DFT results

We ran LDA on the (110) face of Mn2As (dimanganese arsenide) (F-43m) (9.7-Å-thick slab) (remark: doubtful) and found that its density of states within about 0.2 eV of the Fermi level is 0.829 states/eV per atom, its spin polarisation near the Fermi level is 47.66 % and its largest spin moment on one atom is 2.566 μB.

When Cu2P2Pr (P4/nmm) is calculated with PBEsol, the volume is 15.6 Å³/atom.